Computed values

When the fcc Rh(111) – a-TiN – fcc Rh(111) junction, a-TiN melt-quenched and about 5 Å thick (the lowest in energy of 3 small samples, listed from the bottom up, close-packed rows parallel, the two leads aligned) is calculated with r2SCAN (remark: a learned potential made the glass; the film has reacted with the leads), the σ_Bader(Rh, bottom) is -4.8 e/nm², the net charge per unit area of the TiN from Bader analysis is 5.8 e/nm² and the net Bader charge of the upper Rh normalised to interface area is -1.0 e/nm².

When the fcc Rh(111) / 7 atomic planes of Ta-terminated WC-type TaN(0001) / fcc Rh(111) junction (listed from the bottom up, matched at 16:13:16 surface cells, strained by up to 1%, each crystal's close-packed rows turned from the last one's by 14° then 14°, the two leads twinned) is calculated with r2SCAN (remark: an idealized interface), the σ_Bader(Rh, bottom) is -6.4 e/nm², the net charge per unit area of the TaN from Bader analysis is 12.8 e/nm² and the net Bader charge of the upper Rh normalised to interface area is -6.4 e/nm².